First-principles data

Within rev-vdW-DF2, MoCl5 on the bare rhodium (111) surface (non-dissociative adsorption, θ = 1.01 nm⁻²) (remark: the clean slab may have lower forms) is found to have a shortest adsorbate–surface Mo–Rh distance of 2.42 Å.